First-principles data

r²SCAN with independent particles and HSE06's gap, where absorption reaches 1 per μm gives Mg7Cd5O12 (P-3m1) (gap: HSE06, wavelength: 589, thickness: 500) (remark: 0.92 eV above the gap) a photon energy at α = 1 × 10⁴ cm⁻¹ of 2.49 eV.
r²SCAN with independent particles and HSE06's gap, where absorption reaches 1 per μm predicts that orthorhombic SrZnO<sub>2</sub> (No. 62) (gap: HSE06, wavelength: 589, thickness: 500) has a photon energy at α = 1 × 10⁴ cm⁻¹ of 3.89 eV.
r²SCAN+U with independent particles and HSE06's gap, where absorption reaches 1 per μm gives LiNiVO4 (P4122) (gap: HSE06, wavelength: 589, thickness: 500) (remark: by direct transitions alone, 0.10 eV above the indirect gap) a photon energy at α = 1 × 10⁴ cm⁻¹ of 3.91 eV.
r²SCAN with independent particles and HSE06's gap, where absorption reaches 1 per μm predicts that Li2O (Fm-3m) (gap: HSE06, wavelength: 355, thickness: 500) (remark: by direct transitions alone, 0.51 eV above the indirect gap) has a photon energy at α = 1 × 10⁴ cm⁻¹ of 7.16 eV.
r²SCAN with independent particles and HSEsol's gap, where absorption reaches 1 per μm gives triclinic AgAl<sub>27</sub>Sn<sub>14</sub>Te<sub>14</sub> (No. 1) (gap: own, wavelength: 1310, thickness: 500) (remark: by direct transitions alone, 0.11 eV above the indirect gap) a photon energy at α = 1 × 10⁴ cm⁻¹ of 0.89 eV.
r²SCAN with independent particles and HSE06's gap, where absorption reaches 1 per μm gives ThTiO4 (I41/a) (gap: HSE06, wavelength: 589, thickness: 500) (remark: by direct transitions alone, 0.11 eV above the indirect gap) a photon energy at α = 1 × 10⁴ cm⁻¹ of 5.55 eV.
r²SCAN with independent particles and r²SCANh's gap, where absorption reaches 1 per μm gives monoclinic PdGe<sub>11</sub>O<sub>24</sub> (No. 5) (gap: own, wavelength: 589, thickness: 500) (remark: by direct transitions alone, 0.12 eV above the indirect gap) a photon energy at α = 1 × 10⁴ cm⁻¹ of 3.37 eV.
r²SCAN with independent particles and HSE06's gap, where absorption reaches 1 per μm predicts that monoclinic Ca<sub>7</sub>SnGe<sub>12</sub>O<sub>32</sub> (No. 8) (gap: HSE06, wavelength: 589, thickness: 500) (remark: by direct transitions alone, 0.28 eV above the indirect gap) has a photon energy at α = 1 × 10⁴ cm⁻¹ of 3.44 eV.
r²SCAN with independent particles and HSE06's gap, where absorption reaches 1 per μm predicts that tetragonal Y<sub>2</sub>ThSiON<sub>4</sub> (No. 140) (gap: HSE06, wavelength: 589, thickness: 500) (remark: 0.45 eV above the gap) has a photon energy at α = 1 × 10⁴ cm⁻¹ of 3.50 eV.
r²SCAN with independent particles and HSE06's gap, where absorption reaches 1 per μm predicts that monoclinic Li<sub>3</sub>Ca<sub>2</sub>PN<sub>4</sub> (No. 4) (gap: HSE06, wavelength: 589, thickness: 500) (remark: by direct transitions alone, 0.07 eV above the indirect gap) has a photon energy at α = 1 × 10⁴ cm⁻¹ of 3.83 eV.
r²SCAN with independent particles and HSE06's gap, where absorption reaches 1 per μm predicts that pyrochlore Hg<sub>2</sub>Ta<sub>2</sub>O<sub>7</sub> (gap: HSE06, wavelength: 589, thickness: 500) (remark: by direct transitions alone, 0.62 eV above the indirect gap) has a photon energy at α = 1 × 10⁴ cm⁻¹ of 2.71 eV.
r²SCAN with independent particles and G0W0's gap, where absorption reaches 1 per μm predicts that ScAlO3 perovskite (Pnma) (gap: G0W0, wavelength: 193, thickness: 500) (remark: by direct transitions alone, 0.31 eV above the indirect gap) has a photon energy at α = 1 × 10⁴ cm⁻¹ of 7.97 eV.
r²SCAN with independent particles and HSE06's gap, where absorption reaches 1 per μm gives Sr2SbAs3O12 (P-31m) (gap: HSE06, wavelength: 589, thickness: 500) (remark: by direct transitions alone, 0.54 eV above the indirect gap) a photon energy at α = 1 × 10⁴ cm⁻¹ of 5.80 eV.
r²SCAN with independent particles and HSE06's gap, where absorption reaches 1 per μm predicts that LiCuP2N4 (I-4) (gap: HSE06, wavelength: 589, thickness: 500) (remark: by direct transitions alone, 0.98 eV above the indirect gap) has a photon energy at α = 1 × 10⁴ cm⁻¹ of 4.23 eV.
r²SCAN+rVV10 with independent particles and HSE06's gap, where absorption reaches 1 per μm gives hexagonal Li<sub>3</sub>Ba<sub>4</sub>CuP<sub>4</sub> (No. 194) (gap: HSE06, wavelength: 589, thickness: 500) (remark: 0.52 eV above the gap) a photon energy at α = 1 × 10⁴ cm⁻¹ of 1.66 eV.
r²SCAN with independent particles and HSE06's gap, where absorption reaches 1 per μm gives triclinic Al<sub>15</sub>Ti<sub>8</sub>IrO<sub>40</sub> (No. 1) (gap: HSE06, wavelength: 589, thickness: 500) a photon energy at α = 1 × 10⁴ cm⁻¹ of 3.04 eV.